Computed values

Q: What does HSE06 hybrid DFT give for AgCuHgPbTe4 [I-4, #82] (lattice parameters set to AgCuHgGeTe4 values)?
A: The density of states within about 0.2 eV of the Fermi energy is 0.063 states/eV per atom.

Q: What does DFT (PBEsol) give for the Ta-Mo-Ir compound Ta2MoIr [Fm-3m, #225] (lattice parameters set to Ta2NbIr values)?
A: The density of states within about 0.2 eV of the Fermi energy is 0.747 states/eV per atom and the mean Fermi velocity ⟨v_F⟩ is 4.216 10⁵ m/s.

Q: What does AM05 give for MgZr3Au2NiAl2 [Amm2, #38]?
A: The density of states within about 0.2 eV of the Fermi energy is 0.651 states/eV per atom.

Q: What does DFT (PBEsol) give for the Au-Zn-Al compound Au5ZnAl2 [Cmmm, #65]?
A: The density of states within about 0.2 eV of the Fermi energy is 0.202 states/eV per atom.

Task: estimate the PBEsol+SOC result for the Y-Rh-Sn compound YRh2Sn [I4/mmm, #139].
Answer: density of states within about 0.2 eV of the Fermi energy 0.428 states/eV per atom

Task: estimate the optB88-vdW result for vanadium molybdenum arsenide (VMoAs2) [P-3m1, #164] (lattice parameters set to VMoP2 values).
Answer: density of states within about 0.2 eV of the Fermi energy 0.536 states/eV per atom and mean Fermi velocity ⟨v_F⟩ 3.498 10⁵ m/s

Task: estimate the HSE06 hybrid DFT result for SnGeSi6 [R3].
Answer: density of states within about 0.2 eV of the Fermi energy 0.073 states/eV per atom

Task: estimate the HSE06 hybrid DFT result for Ti4C [I41/amd] (on the lattice of V4C).
Answer: density of states within about 0.2 eV of the Fermi energy 0.568 states/eV per atom

Task: estimate the LAK result for Pd3CuZn2 [P4/mmm].
Answer: density of states within about 0.2 eV of the Fermi energy 0.283 states/eV per atom

Task: estimate the HSE12s+SOC result for Ta6PtAg [Pm-3] (remark: doubtful: the average over energy may be far from the value at the Fermi level itself, and can even change the other way).
Answer: density of states within about 0.2 eV of the Fermi energy 0.906 states/eV per atom

Q: What does r2SCAN meta-GGA give for Sc4SiSe3 [I4/mmm, #139] (-2% uniaxial strain parallel to [100])?
A: The density of states within about 0.2 eV of the Fermi energy is 0.395 states/eV per atom, the elastic strain energy is 5.327 meV atom⁻¹ and the uniaxial stress (tension positive) is -4.413 GPa.

Q: What does WC give for the Li-Rh-In compound LiRhIn2 [Fm-3m, #225]?
A: The density of states within about 0.2 eV of the Fermi energy is 0.373 states/eV per atom and the mean Fermi velocity ⟨v_F⟩ is 8.960 10⁵ m/s.